Calculated properties

## YScInN3 [P3m1], neutral Y-on-Sc antisite, 24-atom cell
DFT (LDA) results
computed width of the largest electronic gap close to E_F: 1.016 eV
computed highest occupied to lowest unoccupied eigenvalue gap: 1.016 eV

## O7 Sc1 Si2 Y1 [C2, #5], neutral vacancy on the Si sublattice (V_Si), 33-atom cell
DFT-PBEsol results
computed width of the largest electronic gap close to E_F: 2.868 eV
computed highest occupied to lowest unoccupied eigenvalue gap: 0.176 eV

## β-Si3N4 [P63/m], B substituting for Si, 1 in 12
DFT-PBEsol results
computed width of the largest electronic gap close to E_F: 4.080 eV
computed highest occupied to lowest unoccupied eigenvalue gap: 0.000 eV
measured: undoped Si3N4 (amorphous): band gap 5.0 eV (stoichiometric)

## ordered Ge₀.₅Si₀.₅O₂ [Pmn2₁, #31]
DFT-PBE results
computed width of the largest electronic gap close to E_F: 2.969 eV
computed highest occupied to lowest unoccupied eigenvalue gap: 2.969 eV

## ordered BiSbSe₀.₅TeS₁.₅, ultrathin sheet
PBEsol+D3 results
computed width of the largest electronic gap close to E_F: 0.464 eV
computed highest occupied to lowest unoccupied eigenvalue gap: 0.464 eV

## Ag1 Al2 Cu1 Se4 [I4̄, #82], neutral vacancy on the Al sublattice (V_Al) (site 1 of 2), 32-atom cell
PBE+D3(BJ) results
computed width of the largest electronic gap close to E_F: 1.129 eV
computed highest occupied to lowest unoccupied eigenvalue gap: 0.000 eV

## ordered Tl₂Ge₀.₅Sn₀.₅F₆ [P3̄m1, #164], neutral Cu in an interstitial position (Cuᵢ), 36-atom cell
DFT (LDA) results
computed width of the largest electronic gap close to E_F: 1.989 eV
computed highest occupied to lowest unoccupied eigenvalue gap: 0.000 eV

## W3MoS5Se3 [Cm], P substituting for S (site 5 of 5), 20% P
optB88-vdW results
computed width of the largest electronic gap close to E_F: 0.281 eV
computed highest occupied to lowest unoccupied eigenvalue gap: 0.000 eV